Calculated properties

Q: What does transition-state theory on PBEsol with r2SCAN+rVV10's prefactor give for a single cobalt adatom on Cu(111) whose surface layer is a quarter Si (remark: not checked against measurements; the added element's arrangement is assumed; the prefactor is assumed, and may be tenfold off)?
A: The per-path rate constant for adatom exchange with a surface atom at 25 °C is 0.00013 s⁻¹, the per-path rate constant for adatom exchange with a surface atom at 100 °C is 0.24 s⁻¹, the per-path rate constant for adatom exchange with a surface atom at 250 °C is 1400 s⁻¹ and the per-path rate constant for adatom exchange with a surface atom at 400 °C is 170000 s⁻¹.